Simulation summary

r²SCAN predicts that an ordered NiAs0.5Sb0.5(11-20) slab in P-6m2 (film thickness 3.8 Å) has an E_surf of 0.66 J/m2. SCAN gives ordered Hf1.5Ti1.5CrN4 in Immm (remark: doubtful: it includes the strain energy of another functional's geometry) a mixing enthalpy with respect to P4/mmm Ti3CrN4 and P4/mmm Hf3CrN4 of -56.23 meV atom⁻¹. PBE predicts that HfLiGa in P-6m2 has a D(E) averaged from about 0.2 eV below to about 0.2 eV above EF of 0.565 states/eV per atom and an avg. Fermi velocity vF of 3.632 10⁵ m/s. RPBE predicts that antifluorite K2ReCl6 in Fm-3m (remark: not the ground state) has a theoretical bandgap of 1.12 eV.